Simulation summary

Calculations on BaPbCrNbO6 (space group F-43m) with PBE yield an average volume per atom of 13 Å³ per atom.
Calculations on a two-dimensional (2D) nanosheet of Hf1 S6 Ti1 Zr1 with LDA yield an electron band mass of 0.51 m0.
With PBEsol, we obtain for Ta1 Zr1 (space group No. 166) a crystal density of 11.36 g/cm3, an average nearest-neighbor distance of 3.027 Å, a unit-cell parameter a of 3.027 Å, a cell parameter along the c axis of 15.03 Å and an average distance from the Zr site to its 12 nearest neighbors of 3.041 Å.
Calculations on CsBiF6 (space group R-3) with PBE+D3(BJ) yield a computed Eg of 3.1 eV.